Computed values

Si_Al-Be_Al in AlN (charge +1, spin 1/2, about Cs symmetry, nucleus: Si with 4 N at 1.77 to 1.78 Å, part of the defect, 4.97 Å from the atom with the most spin) was studied in PBEsol on HSE06 geometries, where its integrated spin magnetization in the atom's Voronoi volume equals 0.001 electrons.
An O atom (bonded to 2 Ga and 1 Zn at 1.87 to 1.99 Å) in amorphous gallium zinc oxide with an atomic Ga:Zn ratio of 2:1 (defect-free quenched configuration #8) was studied in DFT (r2SCAN) (remark: such values missed their lab check; a learned potential made the glass), where its NQCC C_Q for ¹⁷O equals 4.47 MHz and its quadrupole asymmetry parameter η equals 0.80.
In/Y co-substituted AlN in the layered hexagonal phase, kept flat, with cation-site fractions of 4.17% and 4.17%, respectively (cell and ions relaxed to zero stress, single Al₄₄In₂Y₂N₄₈ SQS cell) was studied in DFT (LDA) (remark: not checked against measurements), where its total energy relative to the wurtzite structure equals 201.4 meV per formula unit.
Within rev-vdW-DF2, the reaction Ta(CH3)3Cl2(g) → 3/5 TaC(s) + 3/20 C(s) + 2/5 TaCl5(g) + 9/4 CH4(g) (remark: this method missed its lab check, putting depositions too far uphill) is found to have an electronic energy of reaction of -2.52 eV, a reaction free energy ΔG(T = 200 °C, p_i = 1 bar for each gas) of -3.25 eV, a reaction free energy ΔG(T = 300 °C, p_i = 1 bar for each gas) of -3.40 eV and a reaction free energy ΔG(T = 400 °C, p_i = 1 bar for each gas) of -3.54 eV.
Within RPBE on r2SCAN geometries, cadmium diffusing by the vacancy mechanism in MoP (P6̄m2) (replacing molybdenum, with a molybdenum-site vacancy as its partner) (remark: not checked against measurements; a structure wasn't relaxed in its final electronic state) is found to have a binding energy of the solute–vacancy pair (positive values mean binding) of 0.32 eV.
Within r2SCAN+rVV10, a Ru_Sb center in BiSbTe₃ (P2/m) (ordered alloy) is found to have a r_min(Ru–Te), charge state q = 0 of 2.70 Å, an off-center displacement of Ru (charge state 0) of 0.18 Å, a r_min(Ru–Te), charge state q = -1 of 2.70 Å and an off-center displacement of Ru (charge state -1) of 0.23 Å.
a Si₂Ge≡Ge• centre near the SiO₂/relaxed Si₀.₂₅Ge₀.₇₅(001) interface (0.9 Å into the Si0.25Ge0.75 from interface 1, total charge 0, reaction: Ge• + H2O → Ge-OH + H) was studied in RPBE (remark: one path at one site in one model; the released atom ends up bonded, not free; not checked against measurements), where its energy barrier from the initial state to the transition state equals 0.93 eV.
Within r2SCAN+rVV10//rev-vdW-DF2, the reaction Rh(CH2CHCH2)(CO)2* → Rh(CO)2* + CH2CHCH2* on Si-terminated MnP-type RhSi(011) (axes b < a < c) precovered with 3.8 CH2CHCH2 per nm² (1.58 nm² cell) (remark: the same calculation in rev-vdW-DF2 missed its lab check on clean surfaces' barriers; the layer has a lower arrangement that the search missed; the saddle has no imaginary mode on a rigid slab; the surface itself rearranges) is found to have a barrier height from the adsorbed reactant to the transition state of 0.52 eV and a transition-state energy relative to that on the clean surface, both referenced to the gas phase of 1.38 eV.
Within RPBE//r2SCAN+rVV10, the reaction Bi (adatom) + Si (top layer) → Bi (top layer) + Si (adatom) (incorporation of an adatom) on clean Si(001)-2×1, strained by +3.0% in its plane (2.51 nm² cell) (remark: not checked against measurements; a bare dimer is flat rather than buckled in some state; its electronic state is in doubt; on this stretched face a flat dimer may be lower) is found to have an incorporation energy ΔE (exothermic negative) of 0.03 eV.
an N vacancy plus F close to the interface between Si₃N₄ and a polar face of GaN (N-face (0001̄) GaN/a-Si₃N₄ interface 2, 1.4 Å into the Si₃N₄) was studied in hybrid DFT (HSE06) (remark: one site in one model; shallow levels aren't counted), where its equilibrium trap charge state with the Fermi level at E_v of GaN equals 2 e and its stable charge state at the CBM of GaN equals 0.00 e.
the gas-phase protolysis GeCl3I + HI → GeCl2I2 + HCl was studied in ωB97X-D3(BJ), where its entropy change of the reaction at 298 K and 1 bar equals 0.5 J/(mol K) and its zero-point vibrational energy contribution to the heat of reaction equals 1.8 kJ mol⁻¹.
Within TASK on r2SCAN+rVV10 geometries, 2H-MoS₂ (space group P63/mmc) with Ta replacing 3.12% of the Mo atoms (5.8×10²⁰ cm⁻³) (bulk layered host at its undoped r2SCAN+rVV10 lattice constants, regularly spaced neutral dopants, without spin-orbit effects) (remark: not checked against measurements) is found to have a band velocity at the Fermi surface normalized to the undoped band's (corrected for the dopant array's band folding) of 0.98, an unfolded spectral weight at the Fermi wave vector k_F of 83 %, a Ta-derived fraction of the band at the Fermi level E_F of 4.3 % and a band weight on replaced host atom (undoped, at FS) of 2.1 %.